First-principles data

## CoCuSn (I4mm), at 8 GPa
hybrid DFT (HSE06) results
density of states within about 0.2 eV of the Fermi level: 0.269 states/eV per atom
spin polarisation near the Fermi level: -27.37 %
largest spin moment on one atom: 1.945 μB

## O6RuSr2Zr (I4/m, #87)
DFT-PBEsol results
density of states within about 0.2 eV of the Fermi level: 0.269 states/eV per atom
spin polarisation near the Fermi level: -95.26 %
largest spin moment on one atom: 1.182 μB